Computed values

compound & space group & case & theory & remark & result & expt. \\
\hline
tetragonal FeCo3Al2 & P4/mmm & +0.5% axial strain in the [001] direction & WC & - & cell volume per atom 11.4 A^3/atom & - \\
monoclinic Sb2STe2 & P2/m & +2% strain along [010], no Poisson relaxation & r²SCAN+D3(BJ) & - & calculated band gap 0.20 eV & - \\
monoclinic NiV2Ge2 & C2/m & - & DFT-PBEsol & doubtful: the average over energy may be far from the value at the Fermi level itself, and can even change the other way & DOS within ~0.2 eV of EF 0.751 states/eV per atom & - \\
VWO5 & Cm & - & PBEsol+DMFT & - & largest paramagnetic-state d-shell local moment at long times 0.933 Bohr magnetons; largest instantaneous d-shell moment m_inst 1.613 Bohr magnetons & - \\
Mo2Re2S5TeSe2 & Pm & +1.5% uniaxial strain along [100], other dimensions held & HSE06+D3(BJ) & - & calculated band gap 0.00 eV & - \\
trigonal Ba3Sr2Nb4O15 & P3m1 & - & DFT-PBEsol & - & cell volume per atom 13.8 A^3/atom & - \\
orthorhombic HfSiO4 & Cmmm & - & hybrid DFT (HSE06) & - & calculated band gap 3.57 eV & HfSiO4 (amorphous): band gap 6.0 eV \\
CsCl-type CoSi & Pm-3m & +1.6% strain along [001], no Poisson relaxation & WC & - & magnetization M 0.26 μB/atom & - \\
rhombohedral TiAg & R-3m & - & hybrid DFT (HSE06) & - & DOS within ~0.2 eV of EF 1.099 states/eV per atom; avg. Fermi velocity vF 3.797 10⁵ m/s; ΔE relative to P4/mmm 55.77 meV per atom & - \\
tetragonal Pd9CuSn2 & P4/mmm & - & BLYP & - & calculated band gap 0.00 eV & - \\
InCr4NiSe8 & F-43m & +2.25% uniaxial strain along [001] & PBEsol+DMFT & - & largest paramagnetic-state d-shell local moment at long times 3.255 Bohr magnetons; largest instantaneous d-shell moment m_inst 3.469 Bohr magnetons & - \\
tetragonal Ba2Zn2As2O & I4/mmm & - & DFT-PBEsol & - & cell volume per atom 22.7 A^3/atom & - \\
SrSe & Pm-3m & on the lattice of BaSe & GLLB-SC & - & conduction-band effective mass 0.44 m0 & - \\
tetragonal ordered Mg0.5Cd0.5S & P4/mmm & - & DFT (r2SCAN) & - & cell volume per atom 19.1 A^3/atom & - \\
cubic W3Au & Pm-3n & - & v2-sregTM & doubtful & DOS within ~0.2 eV of EF 0.633 states/eV per atom & - \\
triclinic Cu3As2O8 & P-1 & -1.5% axial strain in the [100] direction & DFT (r2SCAN) & not the ground state & magnetization M 0.23 μB/atom & - \\
rhombohedral As8Te3 & R-3m & (0001) biaxial strain, ε = -3% & r²SCAN+D3(BJ) & - & DOS within ~0.4 eV of EF 0.210 states/eV per atom; energy relative to the unstrained structure 14.94 meV per atom; mean in-plane stress (negative in compression) -3.289 GPa & - \\
trigonal Pt2ZnSi2 & P-3m1 & P = 8 GPa & rVV10 & - & cell volume per atom 15.8 A^3/atom & - \\
chalcopyrite CuGaTe2 & - & - & GLLB-SC & - & conduction-band effective mass 0.07 m0 & - \\
tetragonal Au4Ag5 & I4/mmm & - & SevenNet-0 (machine-learned potential) & - & bulk modulus 108 GPa & - \\
trigonal SnGeS3 & P-31m & in the SnGeSe3 lattice & rev-vdW-DF2 & - & calculated band gap 0.00 eV & unstrained SnGeS3 (monoclinic): band gap 2.23 eV \\
tetragonal Cu2CrGeSe4 & I-42m & +3% biaxial strain in (001), no Poisson relaxation & DFT-PBEsol & - & magnetization M 0.49 μB/atom & - \\
hexagonal close-packed Ar & - & - & HSE06+D3 & - & lattice constant a 3.914 Å; c lattice constant 6.399 Å; ρ 1.563 g/cm^3; average nearest-neighbor distance 3.914 Å; smallest first-neighbour distance of argon 3.914 Å; longest center-to-vertex distance in the Ar coordination polyhedron 3.917 Å & a = 3.761, c = 6.143 Å (hcp, 4 K, metastable); Ar (fcc, Fm-3m): density 1.771 g/cm³ (0 K) \\
PtGe & P63/mmc & - & DFT (r2SCAN) & - & DOS within ~0.2 eV of EF 0.410 states/eV per atom; avg. Fermi velocity vF 8.309 10⁵ m/s; G_VRH 51.32 GPa; VRH-averaged elastic modulus E 139.8 GPa; elastic constant C11 212.3 GPa; elastic constant C12 148.7 GPa & - \\